First-principles data

low-density amorphous InGaZnO4 (5.53 g/cm³), O atom (bonded to 1 In and 3 Zn; 2.30 Å from the defect) at an O vacancy (charge 0; the missing O was bonded to 1 In, 1 Ga and 2 Zn; nearest metals In at 1.9 Å, Zn at 2.0 Å, Zn at 2.2 Å, Ga at 2.3 Å and Zn at 3.6 Å) / HSE06 on r2SCAN geometries (remark: such values missed their lab check; a learned potential made the glass) / quadrupole coupling C_Q of ¹⁷O -1.13 MHz